Simulation summary

LaTe2 (space group Pma2)
functional: r2SCAN+rVV10
formation energy: -1.64 eV/atom

PtRh₃Si₄Y₂ (space group Ibam, #72)
functional: r2SCAN
formation energy: -1.17 eV/atom

CuP₂Sm (space group I4/mmm, #139)
functional: r2SCAN
formation energy: -0.98 eV/atom

Ba2MnTiO6 (space group Fm-3m)
functional: r2SCAN+U
formation energy: -2.92 eV/atom

NO₃Tl₃ (space group Pm, #6)
functional: r2SCAN
formation energy: -0.51 eV/atom

CdF₅Fe (space group C2/c, #15)
functional: r2SCAN+U
formation energy: -2.55 eV/atom

Co₆Ge₃TaTi₂ (space group I4/mmm, #139)
functional: r2SCAN
formation energy: -0.31 eV/atom

FeH₂O₃ (space group P1, #1)
functional: r2SCAN+U
formation energy: -1.10 eV/atom